Calculated properties

rev-vdW-DF2 predicts that WMo2STe3Se2 (Cm) has an E$_{mix}$ (ref. WMo$_2$SSe$_5$ and WMo$_2$STe$_5$, both Cm) of 7.316 meV atom⁻¹.